| Crystal | System | Theory | Remark | Number of contacts from film Sc to electrode Mo, normalized by interface area [per nm²] | Shortest Sc(film)–Mo(electrode) distance [Å] | Average Sc(film)–Mo(electrode) bond length [Å] | Number of contacts from film Sc to electrode Sr, normalized by interface area [per nm²] | Shortest Sc(film)–Sr(electrode) distance [Å] | Average Sc(film)–Sr(electrode) bond length [Å] |
|---|---|---|---|---|---|---|---|---|---|
| shorted MIM capacitor with a wurtzite Al0.67Sc0.33N(0001) layer and SrMoO3(001) electrodes (MoO2 termination) | 8 cation planes thick, ordered alloy with zigzag chains of the rarer cation, cubic perovskite SrMoO3 strained to fit the film, single domain, polarity named as it started, at the interface that the polarization points toward | r2SCAN+rVV10 | not checked against measurements; the film didn't stay uniform, so its phase and any polarization are only the starting ones; an electrode reconstructed; an interface reacted | 8.4 | 2.57 | 3.06 | 1.2 | 3.93 | 3.93 |